1. lanthanum platinum tantalum oxide (LaPtTaO6) (P312, no. 149): DFT (r2SCAN) total magnetic moment per atom 0.00 μB/atom